DFT results

Task: estimate the r2SCAN on HSE06 geometries result for Ge on Al's site next to Hf on Al's site in wurtzite AlN (P63mc) (charge +1, spin 1/2, about C1 symmetry, nucleus: Al with 4 N at 1.88 to 1.90 Å, 5.3 Å from the atom with the most spin) (remark: this charge is never the stable one).
Answer: ²⁷Al quadrupolar coupling constant 2.46 MHz and site spin magnetisation (Voronoi-cell integration) 0.005 electrons

Q: What does HSE06 give for Ta on Al's site in alpha-Al2O3 (R-3c) (charge -1, spin 3/2, about C3 symmetry, nucleus: Al with 6 O at 1.84 to 2.01 Å, 3.51 Å from the atom with the most spin, mean of 3 alike)?
A: The ²⁷Al quadrupolar coupling constant is -6.89 MHz, the asymmetry of the EFG tensor is 0.26, the site spin magnetisation (Voronoi-cell integration) is 0.005 electrons, the s-projected spin magnetization within the atom's PAW sphere is 0.003 electrons, the p contribution to the site's PAW-sphere spin magnetisation is 0.002 electrons and the d contribution to the site's PAW-sphere spin magnetisation is 0.001 electrons.